{"formula": "AuCuSn2", "sg": "P-3m1", "case": "(10-10) surface, 7.5 Å film", "xc": "SevenNet-0 (machine-learned potential)", "γ_surf [J/m^2]": 0.4}
{"formula": "monoclinic HfZrTi2O8", "sg": "C2, no. 5", "xc": "MACE-MPA-0 (machine-learned potential)", "cell volume per atom [Å³/atom]": 13}
{"formula": "WMoTe2S2", "case": "ultrathin sheet", "xc": "PBE", "mean distance to the closest neighbouring atom [Å]": 2.517, "z_max − z_min of the atomic positions [Å]": 3.917, "unit-cell edge length a [Å]": 3.367, "b [Å]": 5.758, "mean bond length at the Te site for 3-fold coordination [Å]": 2.751, "mean bond length at the S site for 3-fold coordination [Å]": 2.414}
{"formula": "rhombohedral RhPt", "sg": "R-3m, no. 166", "case": "(11-20) surface plane, 5.5 Å slab", "xc": "PBE", "mean distance to the closest neighbouring atom [Å]": 2.631, "slab thickness d between the centres of the outermost atoms [Å]": 4.003, "shortest interatomic distance [Å]": 2.621}
{"formula": "hexagonal diamond Si", "sg": "P63/mmc", "case": "(10-10) surface, 6.6 Å film, hydrogen-capped", "xc": "revTPSS", "remark": "doubtful: it includes the strain energy of another functional's geometry", "surface energy referenced to the bulk and molecular H2 [J/m^2]": 0.103}
{"formula": "trigonal MoSeTe", "sg": "P-3m1, no. 164", "xc": "PBE0@PBE", "calculated lowest direct bandgap [eV]": 2.482}
{"formula": "L10 PdPt", "sg": "P4/mmm, no. 123", "xc": "EAM (force field)", "compression modulus [GPa]": 269}
{"formula": "rhombohedral yttrium orthoaluminate", "sg": "R-3c, no. 167", "case": "(11-20) surface plane, 10.5 Å slab", "xc": "PBE", "remark": "doubtful: it includes the strain energy of another functional's geometry", "γ_surf [J/m^2]": 1.3}